Simulation summary

Within r²SCAN + Landauer transport, the fcc Ir Σ3(111)[1-10] symmetric tilt GB (coherent twin) with Ti solute (substituting for Ir, 1.3 solute atoms per nm²) (remark: this method missed its lab check on pure metals' clean boundaries; may not be converged) is found to have a specific resistance added to the clean boundary's of 0.0937 fΩ m², a specific resistance of 0.192 fΩ m², a mean electron reflection probability of 26.6 % and a Landauer conductance per area of 1.389 ×10¹⁵ S/m².
Within PBEsol + Landauer transport, Ru at the Σ3 symmetric tilt GB (coherent twin, plane (112), axis [1-10]) in bcc Mo (substituting for Mo, 1.37 solute atoms per nm²) (remark: the same calculation in r2SCAN missed its lab check on pure metals' clean boundaries; may not be converged) is found to have a specific resistance added to the clean boundary's of -0.001 fΩ m², a specific resistance of 0.648 fΩ m², a mean electron reflection probability of 44.6 % and a Landauer conductance per area of 0.6877 ×10¹⁵ S/m².